r²SCAN+rVV10 gives nitrogen on the oxygen site (NO) in a sheet of H2P2ZrO6 (1 in 18) a substitution energy of 5.22 eV. SevenNet-0 (machine-learned potential) gives ScPdAg in Cmcm a formation energy of -0.66 eV per atom. MS-B86bl gives Nb3Te4 in P63/m a density of states within about 0.4 eV of the Fermi level of 0.438 states/eV per atom. HSE06+D3 predicts that Sb3As5Se12 in Pm has a mean distance from Sb to its 3 nearest neighbours of 2.684 Å and a mean distance from As to its 3 nearest neighbours of 2.504 Å. HISS gives a neutral missing iron atom (VFe) (4-fold site) in ZrFe6P4 in P-6m2 (33-atom cell) a density of states within about 0.4 eV of the Fermi level of 0.191 states/eV per atom. rev-vdW-DF2 gives V9Mo2 (110) in C2/m (7.9 Å film) a work function of 4.35 eV. GGA-PBEsol gives HfFe2Ge (110) in Fm-3m (12.5 Å film) a surface energy of 2.32 J/m². GGA-PBEsol gives AgBGeO4 in I-4 a theoretical band gap of 1.59 eV. AM05 predicts that PdNiSn2 (10-10) in P-3m1 (6.9 Å film) (remark: doubtful: it includes the strain energy of another functional's geometry) has a surface energy of 1.19 J/m². r2SCAN meta-GGA gives a neutral niobium-on-zirconium antisite defect (NbZr) (next to 3 C and 3 N) in Zr4NbCN4 in R-3m (30-atom cell) a mean outward shift of the defect site's first shell of neighbours of -0.018 Å and a largest shift of a host atom of 0.031 Å. HSE06 hybrid DFT gives a thin film exposing the (001) face of LaIr4Ge6 (about 9 Å thick (on the ordered crystal's own axes), with Pb for the outermost Ge) a theoretical band gap of 0.00 eV. GGA-PBEsol gives SrPtZn in P-6m2 a density of states within about 0.4 eV of the Fermi level of 0.392 states/eV per atom. GGA-PBEsol gives antimony on the aluminum site (SbAl) in RuAl2 in Fddd (1 in 16) (remark: doubtful) a net spin moment of the cell of 0.128 μB and a largest spin moment on one atom of 0.022 μB. MS-PBEl gives zinc on the aluminum site (ZnAl) (12-fold site) in ZrRhAl5 in P4/mmm (10% Zn) a density of states within about 0.4 eV of the Fermi level of 0.264 states/eV per atom. r2SCAN meta-GGA predicts that a neutral missing carbon atom (VC) in Al4CN2O in I-42m (40-atom cell, from the pure elements) has a formation energy of 4.25 eV. GGA-PBEsol gives Rh2Ag2Cu10TaAl in Fmm2 a density of 10.10 g/cm³, a mean distance to the nearest neighbour of 2.557 Å, a lattice constant a of 8.512 Å, a lattice constant b of 11.15 Å, a lattice constant c of 8.769 Å and a mean distance from Al to its 12 nearest neighbours of 2.607 Å. HSE06 hybrid DFT predicts that YAgS2 (100) in P2/m (6.5 Å film) has a theoretical band gap of 2.98 eV. r2SCAN meta-GGA predicts that the (11-20) surface of Fe5Ge in P-3m1 (4.0 Å film) has a surface energy of 2.02 J/m². SevenNet-l3i5 (machine-learned potential) predicts that HfTi3Zr8N4 in C2/m has a bulk modulus of 131 GPa. r2SCAN meta-GGA predicts that vanadium on the molybdenum site in Mo3Zn in Pm-3n (1 in 24) has a lattice constant a of 4.922 Å, a mean distance from the doped site to its 14 nearest neighbours of 2.849 Å and a change in volume per atom of -0.442 %. vdW-DF2 predicts that a neutral hafnium-on-tin antisite defect (HfSn) in HfZrSn in Pnma (24-atom cell) has a density of states within about 0.4 eV of the Fermi level of 0.859 states/eV per atom. EV93 predicts that RhGaSb (110) in F-43m (6.5 Å film) has a density of states within about 0.2 eV of the Fermi level of 0.715 states/eV per atom. r²SCAN+SOC gives a neutral B vacancy in LuIr3B2 in P6/mmm (36-atom cell) a density of states within about 0.4 eV of the Fermi level of 0.334 states/eV per atom. HSE06 hybrid DFT gives a neutral antimony-on-arsenic antisite defect (SbAs) in In2Al2AsSb3 in P1 (32-atom cell) a mean outward shift of the defect site's first shell of neighbours of 0.141 Å and a largest shift of a host atom of 0.150 Å. BEEF-vdW gives Nb2GaC MAX phase in P6_3/mmc a volume of 14.6 Å³ per atom. DFT-LDA predicts that a neutral missing aluminum atom (VAl) (site 3 of 6) in Ti4NiAgAl6 in Imm2 (24-atom cell, from the pure elements) (remark: doubtful: it includes the strain energy of another functional's geometry) has a formation energy of 2.50 eV. HSE06 hybrid DFT gives a thin film exposing the (10-10) face of MgY3N (about 8 Å thick ({211} on the underlying cubic axes), with Lu for the outermost Y) a work function of 2.94 eV. DD-r²SCANH gives a neutral Mg-on-Zn antisite in MgZnS2 in I-42d (32-atom cell) a theoretical widest gap near the Fermi level of 4.876 eV and a theoretical gap between filled and empty levels of 4.876 eV. PET-OMat-S (machine-learned potential) gives Ca2VO4 in Pbam a volume of 12.3 Å³ per atom. GGA-PBEsol predicts that Ba3In2BiSb3 in Cm has a density of states within about 0.4 eV of the Fermi level of 0.276 states/eV per atom and an energy of mixing from Ba3In2Bi4 and Ba3In2Sb4 in the C2/m structure of 0.377 meV/atom. DFT-LDA gives CoSn2 in I4/mcm a density of states within about 0.4 eV of the Fermi level of 0.557 states/eV per atom. r2SCAN meta-GGA gives WPd4 in I4/m a density of states within about 0.4 eV of the Fermi level of 0.650 states/eV per atom.